Simulation summary

Ca<sub>3</sub>Hg<sub>2</sub>Sn<sub>2</sub>Sr in P-4m2 (-1.5% uniaxial strain along [001]) was studied in GGA-PBE, where its V/N equals 29.3 A^3/atom. Within vdW-DF2, IrPt<sub>3</sub>Si<sub>4</sub> in Cm (-1.5% uniaxial strain along [001]) is found to have a density of states N(E) averaged over approximately E<sub>F</sub> ± 0.4 eV of 0.228 states/eV per atom. Cu2NiAl in F-43m was studied in WC, where its V/N equals 11.7 A^3/atom. Within r2SCAN meta-GGA, Al<sub>2</sub>InN<sub>5</sub>Sc<sub>2</sub> in R-3m is found to have a lowest optical-branch frequency at the BZ center (negative for an imaginary mode) of 114.3 cm-1. Within mBJ, Pb2TiSnO6 in I4mm is found to have an orientationally averaged effective hole mass (harmonic average) of 0.731 m₀. TiReS3Se in P3m1 was studied in DFT-LDA (remark: doubtful: it includes the strain energy of another functional's geometry), where its E<sub>f</sub> equals -0.89 eV/atom. AlLa<sub>2</sub>S<sub>6</sub>Ti in P4/mmm was studied in GGA-PBEsol, where its ρ equals 4.537 g/cm^3, its mean nearest-neighbor separation equals 2.498 Å, its cell length a equals 4.632 Å, its length of lattice vector c equals 9.299 Å and its average S-site bond length (2 nearest neighbors) equals 2.319 Å. Within GGA-PBE, a two-dimensional structure of MoS<sub>6</sub>W<sub>2</sub> (+0.8% uniaxial strain in its plane, at right angles to a shortest lattice vector) is found to have a strain energy per atom of 0.796 meV per atom and a uniaxial membrane stress (negative in compression) of 1.084 N/m. Within WC, Ge2STe in Cm is found to have a computed bandgap of 0.31 eV. Within GLLB-SC, Zr3Si3N8 in C2 is found to have an electron effective mass of 0.74 m₀. CdMg<sub>2</sub>O<sub>6</sub>Zn<sub>3</sub> in P3m1 was studied in mBJ, where its electron effective mass equals 0.56 m₀. A two-dimensional structure of HfSe<sub>8</sub>Sn<sub>2</sub>Zr was studied in r2SCAN meta-GGA, where its mean nearest-neighbor separation equals 2.672 Å, its vertical distance between the top and bottom atoms equals 3.303 Å, its cell length a equals 3.806 Å, its b-axis length equals 13.28 Å and its average Se-site bond length (3 nearest neighbors) equals 2.705 Å.